First-principles data

[PBEsol on rescaled r2SCAN geometries] MoN (Pnma), interstitial B, most stable site, B taken from B2H6 with release of H2 (remark: not checked against measurements; the defect's cell may have distorted, which slightly raises its energy): solution energy (without zero-point energy) = 3.55 eV, solution energy (with zero-point energy from r2SCAN) = 3.24 eV
[r2SCAN] Ni3Si (Pm-3m), ruthenium incorporated on the nickel sublattice (remark: not checked against measurements): solution energy (against bulk Ru and bulk Ni) = 0.83 eV
[DD-PBE0 on r2SCAN geometries] an extra Ni atom in amorphous MgSiO3, charge 0, mean over cells' lowest sites (remark: not checked against measurements; a learned potential made the glass; the glass settled further in some cells): solution energy (against a free Ni atom) = -0.67 eV
[optB86b-vdW on r2SCAN geometries] Mo3Si (Pm-3n), nickel incorporated on the silicon sublattice (remark: not checked against measurements): solution energy (against bulk Ni and bulk Si) = 1.05 eV
[PBEsol on rescaled r2SCAN geometries] Ru2Al3 (I4/mmm), one Br atom captured by the Al monovacancy, the lowest of the inequivalent Al sites, Br next to 5 Ru and 5 Al, including the vacancy's formation, Br taken from Br2 gas, removed Al referred to the pure element (remark: not checked against measurements): solution energy (without zero-point energy) = 2.72 eV, solution energy (with zero-point energy from r2SCAN) = 2.75 eV
[r2SCAN] WSi2 (I4/mmm), one C atom captured by the W monovacancy, C next to 5 Si, including the vacancy's formation, C taken from CH4 with release of H2, removed W referred to the pure element (remark: not checked against measurements; vacancy energies converge slowly with the cell's size in this crystal): solution energy (without zero-point energy) = 7.36 eV, solution energy (with zero-point energy) = 6.81 eV
[optB86b-vdW on r2SCAN geometries] ZrC (Fm-3m), chromium incorporated on the zirconium sublattice (remark: not checked against measurements): solution energy (against bulk Cr and bulk Zr) = 3.57 eV
[PBEsol on r2SCAN geometries] V2AlC (P63/mmc), gold incorporated on the carbon sublattice (remark: not checked against measurements): solution energy (against bulk Au and diamond) = 7.17 eV